Within DFT-PBEsol, ZrNbFe [Pmmn] (2:2 superlattice) is found to have a heat of formation of -0.06 eV/atom.
manganese disulfide (MnS2) [P-3m1] was studied in r2SCAN+rVV10, where its heat of formation equals -0.86 eV/atom. Experiment gives MnS2 (Pa-3) a formation enthalpy of -223.9 kJ/mol (298 K).
Ti4NiPt [P4/mmm] (1 + 1 superlattice) was studied in RPA@r2SCAN, where its heat of formation equals -0.48 eV/atom.
Within r2SCAN+rVV10, YGaSiGe [P4/mmm] (1 + 1 superlattice) (remark: doubtful: it includes the strain energy of another functional's geometry) is found to have a heat of formation of -0.39 eV/atom.
Within DFT-PBEsol, Zr2Ge [I4/mcm] is found to have a heat of formation of -0.81 eV/atom.
Within PET-OMat-S (machine-learned potential), AuZn3 [I4/mmm] is found to have a heat of formation of -0.15 eV/atom. Measurements on AuZn3 (Pm-3n) find a formation enthalpy of -93.8 kJ/mol (298 K).
MnNiSeS [Pmm2] (1:1 superlattice) was studied in DFT-HSE06 (remark: doubtful: it includes the strain energy of another functional's geometry), where its heat of formation equals 0.08 eV/atom.
orthorhombic lanthanum tantalate was studied in DFT-PBEsol, where its heat of formation equals -3.33 eV/atom.